Calculations on trigonal Mg₃Cd₂ZnTe₆ (P3m1, #156) with PET-OMat-S+D3(BJ) (machine-learned potential) yield a G_VRH of 11.84 GPa, a Young's modulus (Voigt–Reuss–Hill average) of 32.30 GPa, an elastic stiffness c11 of 55.98 GPa, an elastic stiffness c12 of 34.08 GPa, an elastic stiffness c13 of 27.36 GPa and an elastic stiffness c33 of 67.83 GPa.
With MACE-MPA-0 (machine-learned potential), we obtain for tetragonal BaZnAl₃ (I4mm, #107) a G_VRH of 33.49 GPa, a Young's modulus (Voigt–Reuss–Hill average) of 82.97 GPa, an elastic stiffness c11 of 95.06 GPa, an elastic stiffness c12 of 21.90 GPa, an elastic stiffness c13 of 40.99 GPa and an elastic stiffness c33 of 78.63 GPa.
With PET-OMAD-S (machine-learned potential), we obtain for Mg2Pt (C2/c) a G_VRH of 31.03 GPa, a Young's modulus (Voigt–Reuss–Hill average) of 83.23 GPa, a ν_H of 0.341, a longitudinal wave speed c_L in a polycrystal of 3.982 km/s, a transverse sound velocity v_t of the polycrystalline aggregate of 1.955 km/s and a Debye temperature from elastic wave velocities of 256.1 K.
With MACE-MPA-0 (machine-learned potential), we obtain for NbTi3N4 (Pmmm) a G_VRH of 142.1 GPa, a Young's modulus (Voigt–Reuss–Hill average) of 361.0 GPa, a ν_H of 0.271, a longitudinal wave speed c_L in a polycrystal of 8.571 km/s, a transverse sound velocity v_t of the polycrystalline aggregate of 4.806 km/s and a Debye temperature from elastic wave velocities of 742.3 K.
Calculations on orthorhombic In₃Al₂NSb₄ (Imm2, #44) with SevenNet-l3i5 (machine-learned potential) yield a G_VRH of 15.94 GPa, a Young's modulus (Voigt–Reuss–Hill average) of 42.50 GPa, a ν_H of 0.333, a longitudinal wave speed c_L in a polycrystal of 3.509 km/s, a transverse sound velocity v_t of the polycrystalline aggregate of 1.754 km/s and a Debye temperature from elastic wave velocities of 191.1 K.